Simulation summary

defect chalcopyrite cadmium thioaluminate in I4̄, point defect Zn(Al) (site 2 of 2), 1-in-10 replacement by r2SCAN => substitution energy 2.86 eV
PdCu6Zn in P-6m2, Ag substituting for Zn, 1 in 6 by PBEsol => substitution energy 0.54 eV
Zn₃Cd₃Se₅Te in Cm, point defect Al(Cd) (site 2 of 3), 1-in-9 replacement by r2SCAN+rVV10+SOC (remark: doubtful: it includes the strain energy of another functional's geometry) => substitution energy 0.71 eV
Be2SeTe in I-42d, Bi substituting for Te, 1 in 16 by r2SCAN => substitution energy 2.78 eV
2H-silver aluminate, point defect Nb(Al), 1-in-8 replacement by r2SCAN => substitution energy 3.38 eV
MoWSi₃C₅ in R3m, point defect Ge(C) (next to 1 Mo and 3 Si), 1-in-20 replacement by HSE06 (remark: doubtful: it includes the strain energy of another functional's geometry) => substitution energy 2.81 eV
Ti2InN in P63/mmc, Zr substituting for Ti, 1 in 16 by HSE06 => substitution energy 0.24 eV
Nb3WV2C6 in Pm, Zr substituting for Nb (site 3 of 3), 1 in 6 by PET-MAD-S 1.6 (machine-learned potential) => substitution energy -0.75 eV
Co2AgAl4 in R3m, Fe substituting for Co (3-fold site), 1 in 8 by r2SCAN (remark: doubtful: it includes the strain energy of another functional's geometry) => substitution energy 0.16 eV
AlCo₂Si₂ in P3̄m1, point defect Zn(Al), 1-in-9 replacement by MS-B86bl (remark: doubtful: it includes the strain energy of another functional's geometry) => substitution energy 1.03 eV
InNaSb in P1, point defect Te(Sb) (8-fold site), 1-in-12 replacement by r2SCAN (remark: doubtful) => substitution energy -0.33 eV
HgZn3O4 in Pmn21, Bi substituting for Hg, 1 in 4 by PBEsol => substitution energy -1.12 eV
Bi4Ge3O12 in I-43d, Si substituting for Bi, 1 in 8 by r2SCAN => substitution energy -0.76 eV
Pt₂SnTiSe₈ in P1̄, point defect Sb(Se) (site 4 of 4), 1-in-16 replacement by TM (remark: doubtful: it includes the strain energy of another functional's geometry) => substitution energy 1.37 eV
Zn₄HgTe₅ in Cm, point defect Al(Zn) (site 2 of 4), 1-in-12 replacement by PBEsol (remark: doubtful) => substitution energy 1.09 eV
BiNiLaBaO₆ in Cm, point defect Mo(Bi), 1-in-4 replacement by SCAN+rVV10 (remark: doubtful: it includes the strain energy of another functional's geometry) => substitution energy -6.95 eV
tetragonal lead titanate in P4mm, point defect Si(Pb), 1-in-8 replacement by AM05 (remark: doubtful: it includes the strain energy of another functional's geometry) => substitution energy 0.42 eV
germanium disulfide (GeS₂) in P4₂/nmc, point defect Bi(Ge), 1-in-8 replacement by PBEsol+D3 (remark: doubtful: it includes the strain energy of another functional's geometry) => substitution energy 1.56 eV
Cd₄Pb₃S₅Se₂ in P1, point defect Al(Pb) (site 3 of 3), 1-in-6 replacement by PET-MAD-S 1.6 (machine-learned potential) => substitution energy -0.66 eV
HfZn2O4 in Imma, no. 74, B on the Zn site (4-fold site), substitution level 1/8 by HSE06 (remark: doubtful: it includes the strain energy of another functional's geometry) => substitution energy 2.49 eV
beta-gallium selenide, point defect Ni(Ga), 1-in-16 replacement by rVV10 => substitution energy 1.56 eV
Al₄CuPdSc₂ in Amm2, point defect Ti(Sc) (next to 10 Al and 3 Cu), 1-in-8 replacement by PBEsol => substitution energy 0.86 eV
Zr2AuZn in I4/mmm, In substituting for Zn, 1 in 8 by PET-OMAD-S (machine-learned potential) => substitution energy -0.16 eV
CdB2GeO6 in R-3, Bi substituting for Cd, 1 in 4 by r2SCAN (remark: doubtful) => substitution energy 3.34 eV